Simulation summary

Q: What does vdW-DF-cx give for SrPtPb (P213)?
A: The calculated bandgap energy is 0.00 eV.

Q: What does HSE06+D3 give for SOCl2 (P2_1/c) (at 2 GPa)?
A: The V/N is 21.3 Å³/atom.

Task: estimate the r2SCAN result for a sheet of MoReS4 (+3% biaxial strain in its plane).
Answer: ⟨d_NN⟩ 2.394 Å, thickness t measured between outermost atomic centres 3.043 Å, shortest S–X distance (X in the first shell) 2.384 Å and maximum distance from S to its first-shell neighbors 2.465 Å

Task: estimate the HSE06+BSE result for Yb2O2S (P-3m1) (at 12 GPa).
Answer: n(589 nm) with excitonic effects 2.342

Q: What does TPSS give for LiCuZnHfS4 (P222) (-1% uniaxial strain along [010])?
A: The electron band mass is 0.51 mₑ.

Task: estimate the PBEsol result for ilmenite-type ZnTiO3 (R-3).
Answer: directionally averaged hole effective mass (harmonic mean) 1.405 mₑ

Task: estimate the rev-vdW-DF2 result for AuPO2 (Pm).
Answer: Hill shear modulus 25.42 GPa, Hill-averaged Young's modulus 64.16 GPa and Poisson's ratio (Voigt–Reuss–Hill average) 0.262

Q: What does LDA give for CsZnCoH6 (P312)?
A: The formation enthalpy is -0.27 eV atom⁻¹.

Q: What does LDA give for Cu4Cd3SnBi4 (P-43m)?
A: The V/N is 22.0 Å³/atom.

Task: estimate the PBEsol result for Pd5AuSn3 (P6_3/mcm).
Answer: elastic stiffness constant C33 233.3 GPa, elastic stiffness constant C44 28.96 GPa, Poisson's ratio (Voigt–Reuss–Hill average) 0.377, longitudinal wave speed c_L in a polycrystal 4.244 km/s, transverse elastic wave velocity in the polycrystal 1.886 km/s and Debye temperature from elastic constants 247.5 K

Q: What does r2SCAN give for Fe3Co4Si (I4/mmm)?
A: The formation enthalpy is -0.32 eV atom⁻¹.

Task: estimate the PET-OMat-S+D3(BJ) (machine-learned potential) result for HfO2 (P4_2/nmc) (+1.5% shear strain between [001] and [110]).
Answer: energy difference ΔE with respect to the unstrained lattice 0.235 meV atom⁻¹ and shear stress component 0.420 GPa

Q: What does SevenNet-l3i5 (machine-learned potential) give for Mn3Mg3Se2Te4 (Cm) (remark: without LO-TO splitting)?
A: The highest optical phonon frequency at Γ is 238 cm⁻¹.

Task: estimate the HSE06 result for In4Ga2AlAs7 (C2) (-0.8% biaxial strain in the (001) plane).
Answer: calculated bandgap energy 0.98 eV

Task: estimate the HSE06+D3 result for GeCl3F3Si (C2/m) (at 4 GPa).
Answer: calculated bandgap energy 6.34 eV

Q: What does MS0 give for Cr3AlN2 (P6_3/mmc)?
A: The near-Fermi-level density of states (DOS, window half-width ≈ 0.4 eV) is 0.357 states/eV per atom, the spin polarization around the Fermi energy is -10.64 % and the largest atomic spin magnetic moment is 2.588 μ_B.